## MnS2 (P-3m1), sheet, 3 layers
HSE03 results
magnetic moment per atom: 1.0 μB/atom

## orthorhombic SrCaHgAs2 (strontium calcium mercury arsenide) (Cmc21, orthorhombic), (110) surface, film 12.7 angstroms in thickness
HSE06 hybrid DFT results
calculated E_gap: 1.1 eV

## HfNb5C4 (P-1), neutral C vacancy (next to 2 Hf and 4 Nb), 30-atom cell, from the pure elements
r2SCAN+SOC results
remark: doubtful: it includes the strain energy of another functional's geometry
E_f: 2.0 eV

## monoclinic Pt5Ge (platinum germanide) (C2/m, monoclinic), (110) surface, film 13.4 angstroms in thickness
PET-MAD-S 1.6 (machine-learned potential) results
surface energy: 1.5 J m⁻²

## tetragonal Mg-Zn compound Mg5Zn (P4/mmm, tetragonal)
SCAN+rVV10 results
density of states within about 0.4 eV of the Fermi energy: 0.390 states/eV per atom

## RbVSe2 (Fddd), neutral Se vacancy, 32-atom cell
DFT (PBEsol) results
average outward displacement of the defect's nearest neighbors: 0.026 Å
largest atomic shift in the host crystal: 0.414 Å

## rhombohedral Ba2OsRhO6 (barium osmium rhodium oxide) (R-3, rhombohedral)
HSE06 hybrid DFT results
magnetic moment per atom: 0.3 μB/atom

## tetragonal LaCuRhGe2 (lanthanum copper rhodium germanide) (I-4m2, tetragonal), (100) surface, film 8.4 angstroms in thickness
r2SCAN+SOC results
work function: 3.8 eV

## Mn6CN2 (P-31m), P substituting for N, 1 in 6
DFT (PBEsol) results
substitutional energy: 2.0 eV

## cubic V-Mn-Ru-Zn compound VMnRuZn (F-43m, cubic), Hg atom occupying a Zn lattice site (Hg_{Zn}), site fraction 1/8
DFT (PBEsol) results
remark: doubtful
density of states within about 0.4 eV of the Fermi energy: 0.702 states/eV per atom
spin polarisation near the Fermi level: -63.22 %
net spin magnetisation per cell: 15.19 μB
maximum spin magnetic moment on a single atom: 2.350 μB

## monoclinic Mn4PAs3 (Pm, monoclinic), Ti atom occupying a Mn lattice site (TiMn) (site 2 of 4), site fraction 1/16
r2SCAN meta-GGA results
remark: doubtful
substitutional energy: -1.2 eV

## monoclinic Pd8Bi3P (palladium bismuth phosphide) (Cm, monoclinic)
PET-MAD-S 1.6 (machine-learned potential) results
remark: doubtful: it relaxed to a cell whose proportions differ from the given one's by over 8%
VRH shear modulus G: 17.55 GPa
Young's modulus E in the Hill approximation: 50.16 GPa
highest Γ-point phonon frequency of the simulation cell: 341.1 cm^-1
ΔE_mix vs. Cmc21 Pd2P and Cmc21 Pd2Bi: -17.28 meV atom⁻¹
ν_VRH: 0.429
longitudinal sound velocity v_l (polycrystalline): 3.504 km s⁻¹